Computed values

r²SCAN-D4//ωB97X-D3(BJ) run on gaseous V(NEtMe), name: (ethylmethylamido)vanadium (remark: the triplet is spin-contaminated, so the true gap may differ much) finished: electronic energy of the triplet relative to the quintet = 0.72 eV
ωB97X-D3(BJ) run on gaseous Co(CO)(NO)(OH2)⁺, doublet, cation of: aqua(carbonyl)(nitrosyl)cobalt finished: Hirshfeld charge on the Co atom = 0.37 e, Hirshfeld charge on the carbonyl ligand = 0.19 e, Hirshfeld charge on the nitrosyl ligand = 0.15 e, Hirshfeld charge on the aqua ligand = 0.29 e, Hirshfeld spin population on the Co atom = 1.85, Hirshfeld spin population on the carbonyl ligand = 0.00
HISS run on low-density amorphous InGaZnO4 (4.75 g/cm³) with one O atom replaced by Cl, O position with an original first shell of Ga at 1.83 Å, Zn at 2.00 Å and In at 2.06 Å, EC − EF = 0, w.r.t. ½Cl2 and ½O2 (remark: a learned potential made the glass; not checked against measurements; one site in one model) finished: formation energy (charge +1) = 2.18 eV
transition-state theory on optB88-vdW//r²SCAN+rVV10 run on a-MoO3 with 4.1 OH/nm² (Mo native oxide model), tetrakis(dimethylamido)hafnium adsorbed on a full inhibitor layer of (dimethylamino)trimethylsilane (bound by SiMe3(NMe2) + H* → SiC3H9* + C2H7N; 2.7 per nm²), cell footprint 1.46 nm² (remark: not checked against measurements; one patch of a glass that a learned potential made; with estimated vibrations) finished: Arrhenius activation energy of molecular desorption (250 °C) = 0.96 eV, log10 of the rate constant of molecular desorption in s⁻¹ (150 °C) = 7.6, log10 of the rate constant of molecular desorption in s⁻¹ (250 °C) = 9.8, log10 of the rate constant of molecular desorption in s⁻¹ (350 °C) = 11.3
HSE06 on r²SCAN geometries run on amorphous In-Zn mixed oxide with a molar In-to-Zn ratio of 1:5, O atom (bonded to 4 Zn at 1.91 to 1.98 Å), defect-free, melt-quenched sample 2 (remark: such values missed their lab check; a learned potential made the glass; the sign means little, as η is near 1) finished: quadrupole coupling C_Q of ¹⁷O = -1.86 MHz
HSE run on H interstitial near the m-HfO2(001)/a-SiO2 interface, z = 6.3 Å into a-SiO2 (z = 0 at interface 1), nearest bonded atoms 1 O at q = +1 and 1 Si at q = -1 (remark: one site in one model; its depth differs with its charge; this method missed its lab check) finished: effective correlation energy U (charge 0) = -1.27 eV
transition-state theory on rev-vdW-DF2//r²SCAN+rVV10 run on a-Si3N4 surface bearing 4.3 NH2 groups and 4.3 NH groups per nm², reaction N-H* + HfCl4 → N-HfCl3* + HCl at a full inhibitor layer of 1,2,4-triazole (bound by triazole + NH2* → C2H2N3* + NH3; 3.4 per nm²), less one molecule per cell,, at a gas pressure of 10 Pa, in a 1.16 nm² simulation cell (remark: not checked against measurements; an unconfirmed saddle; its edge-sharing tetrahedra may be unusually reactive; one patch of a glass that a learned potential made; the slab has a lower form; with estimated vibrations) finished: log10 of the rate constant of the reaction from the adsorbed state in s⁻¹ (250 °C) = -9.0
r²SCAN run on GaAs [F-43m, no. 216], Fe on Ga's site at the Ga core of the 90° Shockley partial, Burgers vector 1/6⟨112⟩, line along ⟨110⟩, glide plane (111), core structure: glide set, with the double-period reconstruction, one defect per 16.0 Å of line (remark: this method missed its lab check in Si; includes the potential of a charged line, which depends on the cell) finished: binding energy to the dislocation (positive if they attract, charge -1) = 0.09 eV
optB88-vdW//r²SCAN+rVV10 run on bare TiN(100), reaction [C2H5O]* + Ru(dmbd)(CO)3 → [C2H5O]Ru(dmbd)(CO)2* + CO (Ru(dmbd)(CO)3 = tricarbonyl(2,3-dimethylbutadiene)ruthenium) at a full inhibitor layer of ethanol (bound by EtOH → C2H5O* + ½ H2; 6.7 per nm²), 1.78 nm² cell (remark: not checked against measurements; from a constrained structure, not a true saddle) finished: transition-state energy (relative to the separated reactants) = 5.04 eV, activation barrier (from the adsorbed state) = 5.63 eV
ωB97X-D3(BJ) run on gas-phase reaction Hf(N(CH3)2)4 + cyclo[NHSiH2NHSiH2] → Hf(NHSiH2NHSiH2N(CH3)2)(N(CH3)2)3, second reactant: a molecular model of a silazane ring of two Si; surface modeled: silicon nitride (remark: the new group bends back onto the metal, which a surface may not allow; the bond is only partly broken in the product) finished: Hirshfeld charge on the Hf in the product = 0.68 e, Hirshfeld charge on the Si at the reaction site in the product = 0.40 e
binary-encounter-Bethe (BEB) theory on Hartree-Fock orbitals with an ωB97M-V threshold run on gaseous Mn(CO)2, name: dicarbonylmanganese (remark: not checked against measurements; Hartree-Fock's electronic state may differ from DFT's) finished: total electron-impact ionization cross section at 50 eV = 8.20 Å², total electron-impact ionization cross section at 70 eV = 8.94 Å², total electron-impact ionization cross section at 100 eV = 9.04 Å², total electron-impact ionization cross section at 200 eV = 7.74 Å², total electron-impact ionization cross section at 500 eV = 4.89 Å², total electron-impact ionization cross section at 1000 eV = 3.07 Å²
r²SCAN with spin–orbit coupling + Boltzmann transport with a constant mean free path run on alpha-PdBi2, r2SCAN-optimized geometry with lattice parameters b < c < a (remark: not checked against measurements) finished: transverse orbital magnetoresistance Δρ/ρ (averaged over three axes, with field times mean free path at 100 T nm) = 1.7 %, transverse orbital magnetoresistance Δρ/ρ (averaged over three axes, with field times mean free path at 1000 T nm) = 47 %, longitudinal orbital magnetoresistance Δρ/ρ (averaged over three axes, with field times mean free path at 100 T nm) = 0.85 %, longitudinal orbital magnetoresistance Δρ/ρ (averaged over three axes, with field times mean free path at 1000 T nm) = 27 %
ωB97M-V/SMD//B3LYP-D4 run on third transition state in the aqueous oxidation of the Si-Ge bond of Si(GeH3)2(OH)-GeH3 (a cluster model of SiGe) by H2O2, 3 further explicit waters, etchant at 1 mol/L, multistep oxidation; at this point: Ge-O forms, Si-Ge breaks, O-O breaks and 3 H transfers finished: Si-Ge Wiberg bond order (bond to the leaving group) = 0.65, intrinsic atomic orbital charge on the central Si = 0.81 e, intrinsic atomic orbital charge on the leaving Ge = 0.12 e
r²SCAN+rVV10 run on single Ni atom on unsupported pristine monolayer hexagonal BN at 4% equibiaxial tensile strain (remark: this method missed its lab check) finished: binding energy (at its deepest site, against the free atom, positive if bound) = 0.96 eV, energy relative to the free atom (at the transition state for passing through) = 2.54 eV, energy relative to bulk Ni (at its deepest site) = 3.88 eV, energy relative to bulk Ni (at the transition state for passing through) = 7.39 eV
detailed balance with unit sticking on optB88-vdW//rev-vdW-DF2 run on CH3NH2 adsorbate on the Co/Si-terminated CoSi2(110) facet (remark: the same calculation in rev-vdW-DF2 missed its lab check on binding energies) finished: log10 of the desorption rate constant in s⁻¹ (200 °C) = 4.6, log10 of the desorption rate constant in s⁻¹ (300 °C) = 6.6, log10 of the desorption rate constant in s⁻¹ (400 °C) = 8.1
r²SCAN with HSE06 band edges run on GaAl7N8 [Cm], W on Ga's site, an ordered alloy (remark: spin-orbit coupling matters here, and is left out; less sure for a partly filled d or f shell; a charge may not be stable; the host's gap may be too narrow) finished: transition level above valence band (-1/-2) = 5.02 eV, transition level below conduction band (-1/-2) = 0.21 eV